DFT results

formula & space group & theory & LiVOsSn–LiVOsPb mixing energy (F4̄3m endmembers as reference) [meV/atom] \\
\hline
Li₄V₄Os₄Sn₃Pb & P4̄3m & r²SCAN & -0.154 \\